When a C atom (bonded to H and 2 C, and to 2 W of the surface; one of 2 alike) of intact adsorbed aniline on bare W(110) (coverage 0.88 per nm²) is calculated with PBEsol ΔSCF on r2SCAN+rVV10 geometries (remark: its lab check passed, but had no case like this), the C 1s core-level binding energy relative to E_F (calibrated against one experimental peak) is 284.69 eV.
When a C atom (bonded to 3 H and Si; one of 3 alike) of intact adsorbed SiMe3(OMe) on clean Rh(111) (at a coverage of 1.01/nm²) is calculated with PBEsol ΔSCF on r2SCAN+rVV10 geometries (remark: its lab check passed, but had no case like this), the C 1s core-level binding energy relative to E_F (calibrated against one experimental peak) is 283.69 eV.
We ran PBEsol ΔSCF on r2SCAN+rVV10 geometries on a C atom (in C4H13AlN; bonded to 3 H and N; one of 2 alike) of reacted AlH3(NEtMe2) (split into C4H13AlN (on Cu) and H (on Cu)) on clean Cu(111) (at a coverage of 1.14/nm²) (remark: its lab check passed, but had no case like this; other products may be lower; the hole is probably overscreened in this small cell) and found that its C 1s core-level binding energy relative to E_F (calibrated against one experimental peak) is 286.52 eV.
When a C atom (bonded to O and W, and to O of the surface) of intact adsorbed W(CO)6 on hydroxyl-covered monoclinic HfO2(-111) with OH densities of 2.3 nm⁻² (terminal) and 2.3 nm⁻² (bridging) (at a coverage of 0.76/nm²) is calculated with HSE06 ΔSCF on r2SCAN+rVV10 geometries (remark: its lab check passed, but had no case like this; a bond of the surface opens; less sure, as electrons probably drifted into a level that the hole pulls down), the E_B(C 1s) (adsorbate-free surface E_vac = 0, calibrated to one experimental line) is 292.56 eV.
When a C atom (in CH3; bonded to 3 H, and to O of the surface) of reacted CH2 (turned into CH3 (with H from the slab, on O)) on α-Al2O3 (0001) (hydroxylated, bridging OH: 15.3 nm⁻²) (at a coverage of 0.73/nm²) is calculated with PBEsol ΔSCF on r2SCAN+rVV10 geometries (remark: other products may be lower), the E_B(C 1s) (adsorbate-free surface E_vac = 0, calibrated to one experimental line) is 290.22 eV.
When a C atom (in CO2; bonded to 2 O, and to O of the surface) of reacted CO2 (inserted into a surface Si-O bond) on amorphous SiO2 bearing 4.1 OH groups per square nanometer (at a coverage of 0.69/nm²) is calculated with PBEsol ΔSCF on r2SCAN+rVV10 geometries (remark: its lab check passed, but had no case like this; one small patch, and a learned potential made the glass; the surface is metastable, as it has a lower form; other products may be lower; less sure, as electrons probably drifted into a level that the hole pulls down), the E_B(C 1s) (adsorbate-free surface E_vac = 0, calibrated to one experimental line) is 296.43 eV.
When a C atom (bonded to 2 H, O and C; one of 3 alike) of gaseous triethoxyborane (B(OEt)3) (isolated molecule) is calculated with r2SCAN ΔSCF on r2SCAN+rVV10 geometries, the C 1s ionization potential (IP, relative to vacuum, aligned to one experimental line) is 292.01 eV, the C 1s core-level shift with respect to C bound to 4 H atoms in gaseous CH4 is 1.17 eV, the initial-state C 1s chemical shift referenced to C bonded to 4 H atoms in the free CH4 molecule is 1.82 eV and the C 1s core-level shift minus its initial-state part, relative to C bonded to 4 H in gas-phase CH4 is -0.65 eV.
We ran r2SCAN ΔSCF on r2SCAN+rVV10 geometries on a C atom (in C3H9Si; bonded to 3 H and Si; one of 3 alike) of reacted SiHMe3 (split into C3H9Si (on Ir) and H (on Ir)) on clean Ir(111) (at a coverage of 0.98/nm²) (remark: its lab check passed, but had no case like this; other products may be lower) and found that its C 1s core-level binding energy relative to E_F (calibrated against one experimental peak) is 282.96 eV.
We ran r2SCAN ΔSCF on r2SCAN+rVV10 geometries on a surface C atom (bonded to 4 C; 0.7 Å below the surface's top heavy atom; one of 16 alike) of bare diamond(100), with symmetric dimers (2×1) and found that its C 1s ionization potential (IP, relative to vacuum, aligned to one experimental line) is 290.90 eV, its C 1s BE shift from the substrate signal is -0.05 eV, its C 1s BE shift from the substrate line (initial-state part only) is -0.06 eV and its screening component of the substrate-referenced carbon 1s binding-energy shift is 0.01 eV.
When a C atom (in C4H10AlO; bonded to 3 H and Al) of the adsorbed product of the step N-H* + AlMe2(OiPr) → N-AlMe(OiPr)* + CH4 on (0001) surface of β-Si3N4 with NH2 and NH coverages of 6.0 and 6.0 nm⁻² (at a coverage of 0.67/nm²) is calculated with HSE06 ΔSCF on r2SCAN+rVV10 geometries (remark: its lab check passed, but had no case like this; the product may have lower forms), the E_B(C 1s) (adsorbate-free surface E_vac = 0, calibrated to one experimental line) is 287.43 eV.
When a C atom (bonded to 3 H and C) of intact adsorbed Si(nPr)Cl3 on 0.25 ML O(hcp)/Ru(0001)-(2×2) (at a coverage of 0.99/nm²) is calculated with PBEsol ΔSCF on r2SCAN+rVV10 geometries (remark: its lab check passed, but had no case like this; at best metastable, as a reacted form is lower), the C 1s core-level binding energy relative to E_F (calibrated against one experimental peak) is 284.13 eV.
We ran r2SCAN ΔSCF on r2SCAN+rVV10 geometries on a C atom (bonded to 3 F and C; one of 2 alike) of intact adsorbed hexafluoroacetylacetone (enol) on bare monoclinic ZrO2(-111) (coverage 0.75 per nm²) (remark: its lab check passed, but had no case like this; at best metastable, as a reacted form is lower) and found that its E_B(C 1s) (adsorbate-free surface E_vac = 0, calibrated to one experimental line) is 297.28 eV.
We ran r2SCAN ΔSCF on r2SCAN+rVV10 geometries on a C atom (bonded to H and 2 O) of intact adsorbed HCOOH on clean a-InGaZnO4 slab (at a coverage of 0.86/nm²) (remark: its lab check passed, but had no case like this; one small patch, and a learned potential made the glass; at best metastable, as a reacted form is lower; less sure, as electrons probably drifted into a level that the hole pulls down) and found that its E_B(C 1s) (adsorbate-free surface E_vac = 0, calibrated to one experimental line) is 295.03 eV.
We ran r2SCAN ΔSCF on r2SCAN+rVV10 geometries on a C atom (bonded to 2 H, C and I) of intact adsorbed EtI on clean (100) surface of TiN (at a coverage of 0.86/nm²) (remark: its lab check passed, but had no case like this) and found that its C 1s core-level binding energy relative to E_F (calibrated against one experimental peak) is 285.13 eV.
We ran PBEsol ΔSCF on r2SCAN+rVV10 geometries on a C atom (bonded to 2 F, and to O and Mg of the surface) of intact adsorbed CF2 on bare MgO(100) (coverage 0.71 per nm²) (remark: its lab check passed, but had no case like this; at best metastable, as a reacted form is lower) and found that its E_B(C 1s) (adsorbate-free surface E_vac = 0, calibrated to one experimental line) is 293.05 eV.
We ran HSE06 ΔSCF on r2SCAN+rVV10 geometries on a C atom (bonded to 3 H and C; C-C 1.51 Å) of intact adsorbed GaEt3 on adsorbate-free Si(100) with buckled Si-Si dimers in a p(2×2) arrangement (at a coverage of 0.85/nm²) (remark: its lab check passed, but had no case like this; at best metastable, as a reacted form is lower) and found that its E_B(C 1s) (adsorbate-free surface E_vac = 0, calibrated to one experimental line) is 289.30 eV.
We ran PBEsol ΔSCF on r2SCAN+rVV10 geometries on a C atom (bonded to O and Co, and to Ni of the surface) of intact adsorbed Co(CO)3(NO) on bare NiAl(110) (coverage 1.08 per nm²) (remark: its lab check passed, but had no case like this) and found that its C 1s core-level binding energy relative to E_F (calibrated against one experimental peak) is 285.87 eV.
When a C atom (bonded to H and 2 N; C-N 1.34 Å) of intact adsorbed 1,2,4-triazole on Mo(110)-(2×1) with 0.5 ML of O in threefold hollow sites (at a coverage of 0.89/nm²) is calculated with r2SCAN ΔSCF on r2SCAN+rVV10 geometries (remark: its lab check passed, but had no case like this), the C 1s core-level binding energy relative to E_F (calibrated against one experimental peak) is 285.81 eV.
We ran r2SCAN ΔSCF on r2SCAN+rVV10 geometries on a C atom (in C4H10AlO; bonded to 3 H and Al) of reacted AlMe2(OiPr) (split into C4H10AlO (on Al and Ru) and CH3 (on Ru)) on clean (110) surface of RuAl (at a coverage of 1.00/nm²) (remark: its lab check passed, but had no case like this; other products may be lower; the hole is probably overscreened in this small cell) and found that its C 1s core-level binding energy relative to E_F (calibrated against one experimental peak) is 283.61 eV.
When a C atom (bonded to 2 F and C, and to Co of the surface; one of 2 alike) of intact adsorbed hexafluorobutadiene on clean Co(0001) (at a coverage of 1.19/nm²) is calculated with RPBE ΔSCF on r2SCAN+rVV10 geometries (remark: its lab check passed, but had no case like this), the C 1s core-level binding energy relative to E_F (calibrated against one experimental peak) is 287.66 eV.
We ran RPBE ΔSCF on r2SCAN+rVV10 geometries on a C atom (bonded to 3 H and C; one of 6 alike) of gaseous tris(acetylacetonato)aluminium (Al(acac)3) (in the isolated-molecule limit) (remark: its lab check passed, but lacked some of these elements) and found that its C 1s ionization potential (IP, relative to vacuum, aligned to one experimental line) is 290.37 eV and its C 1s core-level shift with respect to C bound to 4 H atoms in gaseous CH4 is -0.47 eV.
We ran HSE06 ΔSCF on r2SCAN+rVV10 geometries on a C atom (in CH3; bonded to 3 H, and to Si of the surface) of reacted AlMe3 (split into C2H6Al (on Ge and Si) and CH3 (on Si)) on bare Si0.5Ge0.5(100), with buckled dimers (p(2×2)) (coverage 0.82 per nm²) (remark: its lab check passed, but had no case like this; one random arrangement of the alloy; other products may be lower) and found that its E_B(C 1s) (adsorbate-free surface E_vac = 0, calibrated to one experimental line) is 288.81 eV.
We ran RPBE ΔSCF on r2SCAN+rVV10 geometries on a C atom (bonded to 3 H and C; one of 2 alike) of gaseous isopropoxodimethylaluminium (AlMe2(OiPr)) (in the isolated-molecule limit) (remark: its lab check passed, but lacked some of these elements) and found that its C 1s ionization potential (IP, relative to vacuum, aligned to one experimental line) is 290.25 eV and its C 1s core-level shift with respect to C bound to 4 H atoms in gaseous CH4 is -0.59 eV.
When a C atom (bonded to 3 H and C; C-C 1.48 Å) of intact adsorbed acetylacetone (enol) on bare CoSi2(111), ending in a Si-Co-Si trilayer (coverage 0.91 per nm²) is calculated with r2SCAN ΔSCF on r2SCAN+rVV10 geometries (remark: its lab check passed, but had no case like this), the C 1s core-level binding energy relative to E_F (calibrated against one experimental peak) is 285.17 eV.